Computed values

formula & case & method & remark & result \\
\hline
amorphous Ga-Zn mixed oxide with a molar Ga-to-Zn ratio of 2:1 & Zn atom (with a share of the trapped electrons; neighbours O at 1.95, 1.98 and 2.06 Å; nearest metal Ga at 2.31 Å; 2.45 Å from the defect) at interstitial H (charge -1; as a hydroxyl; nearest metals Zn at 2.2 Å, Zn at 2.5 Å, Ga at 2.5 Å, Ga at 2.7 Å and Ga at 2.7 Å) & HSE06 ΔSCF on r²SCAN geometries & not checked against measurements; a learned potential made the glass; the structure isn't a minimum in HSE06; metals trap two of the electrons; includes a lasting rearrangement of the glass; without the cell's charged background, about 0.2 eV higher per unit of positive charge & core-level Zn 2p binding-energy shift (relative to its element's mean in the defect-free film) -0.47 eV \\
amorphous Ga-Zn mixed oxide with a molar Ga-to-Zn ratio of 1:5 & Zn atom (with a share of the trapped electrons; neighbours O at 1.92 and 2.15 Å; nearest metal Zn at 2.45 Å; 2.73 Å from the defect) at interstitial H (charge -1; as a hydroxyl; nearest metals Ga at 2.4 Å, Zn at 2.6 Å, Zn at 2.7 Å, Zn at 2.8 Å and Zn at 2.8 Å) & LAK ΔSCF on r²SCAN geometries & not checked against measurements; a learned potential made the glass; metals trap two of the electrons, and in HSE06 such forms are almost never as stable as charge +1; includes a lasting rearrangement of the glass; without the cell's charged background, about 0.2 eV higher per unit of positive charge & core-level Zn 2p binding-energy shift (relative to its element's mean in the defect-free film) 0.12 eV \\
non-crystalline In–Ga–Zn oxide with [In]:[Ga]:[Zn] = 1:3:6 & metal atom (of those within 4 Å) whose 1s level changes most at interstitial H (charge +1) & r²SCAN ΔSCF & not checked against measurements; a learned potential made the glass; without the cell's charged background, about 0.2 eV higher per unit of positive charge; some sites aren't minima in HSE06; some sites include a lasting rearrangement of the glass & core-level Zn 2p binding-energy shift (relative to its element's mean in the defect-free film, mean over 22 sites where that is Zn) 0.31 eV; core-level Zn 2p binding-energy shift (relative to its element's mean in the defect-free film, lowest of 22 sites where that is Zn) -0.33 eV; core-level Zn 2p binding-energy shift (relative to its element's mean in the defect-free film, highest of 22 sites where that is Zn) 1.15 eV; core-level Zn 2p binding-energy shift (relative to its element's mean in the defect-free film, mean over the 4 sites where it's bonded to 3 O) 0.67 eV; core-level Zn 2p binding-energy shift (relative to its element's mean in the defect-free film, mean over the 15 sites where it's bonded to 4 O) 0.28 eV; core-level Zn 2p binding-energy shift (relative to its element's mean in the defect-free film, mean over the 3 sites where it's bonded to 5 O) -0.03 eV \\
a-Al$_2$O$_3$/a-InGaZn$_4$O$_7$ stack & Zn atom (bonded to 3 O at 1.91 to 1.97 Å and 1 F at 2.07 Å; bonded to the added F; 1.5 Å into the amorphous InGaZn4O7 from the interface) at an O vacancy with added F (charge +1; 0.3 Å into the amorphous Al2O3 from the interface) in a stack & PBEsol ΔSCF on HSE06 geometries & atoms' shifts narrowly missed their lab check; one small model of the interface & core-level Zn 2p binding-energy shift (relative to the same atom without the defect) 0.45 eV; initial-state part of the Zn 2p shift (relative to the same atom without the defect) 0.39 eV; final-state (screening) part of the Zn 2p shift (relative to the same atom without the defect) 0.06 eV \\